r²SCAN run on amorphous Ta0.7Mg0.3O2.05/monolayer WSe2 insulator-semiconductor interface (remark: a learned potential made the glass; this method failed its lab check) finished: insulator density = 6.276 g cm⁻³, relative permittivity of the insulating film at optical frequencies = 3.546
r²SCAN run on amorphous Hf0.9Sc0.1O1.95 on AlGaAs2 (remark: a learned potential made the glass; this method failed its lab check) finished: insulator density = 8.464 g cm⁻³, relative permittivity of the insulating film at optical frequencies = 4.087
r²SCAN run on amorphous Mg2Y2O5/4H-SiC insulator-semiconductor interface (remark: a learned potential made the glass) finished: insulator density = 4.183 g cm⁻³, relative permittivity of the insulating film at optical frequencies = 3.437
r²SCAN run on amorphous Be0.9Ta0.1O1.15/4H-SiC insulator-semiconductor interface (remark: a learned potential made the glass) finished: insulator density = 3.416 g cm⁻³, relative permittivity of the insulating film at optical frequencies = 2.841
r²SCAN run on amorphous Ca2La2O5/4H-SiC insulator-semiconductor interface (remark: a learned potential made the glass) finished: insulator density = 4.470 g cm⁻³, relative permittivity of the insulating film at optical frequencies = 3.623
r²SCAN run on amorphous Nb2Ti2O9/GaN insulator-semiconductor interface (remark: a learned potential made the glass) finished: insulator density = 3.200 g cm⁻³, relative permittivity of the insulating film at optical frequencies = 3.854
r²SCAN run on amorphous Si0.7Er0.3O1.85/4H-SiC insulator-semiconductor interface (remark: a learned potential made the glass) finished: insulator density = 4.060 g cm⁻³, relative permittivity of the insulating film at optical frequencies = 2.572
r²SCAN run on amorphous B0.7Hf0.3ON0.43/monolayer MoS2 insulator-semiconductor interface (remark: a learned potential made the glass; this method failed its lab check) finished: insulator density = 4.388 g cm⁻³, relative permittivity of the insulating film at optical frequencies = 3.113
r²SCAN run on amorphous ZrN0.52O1.22/Si insulator-semiconductor interface (remark: a learned potential made the glass; this method failed its lab check) finished: insulator density = 5.437 g cm⁻³, relative permittivity of the insulating film at optical frequencies = 5.655
r²SCAN run on amorphous Si0.5Y0.5O1.07N0.46/GaN insulator-semiconductor interface (remark: a learned potential made the glass) finished: insulator density = 3.996 g cm⁻³, relative permittivity of the insulating film at optical frequencies = 3.573
r²SCAN run on amorphous Al0.6Ti0.4O1.7/GaSb insulator-semiconductor interface (remark: a learned potential made the glass; this method failed its lab check) finished: insulator density = 3.096 g cm⁻³, relative permittivity of the insulating film at optical frequencies = 3.406
r²SCAN run on amorphous Ta0.8Hf0.2O2.4 on Si (remark: a learned potential made the glass; this method failed its lab check) finished: insulator density = 7.209 g cm⁻³, relative permittivity of the insulating film at optical frequencies = 3.856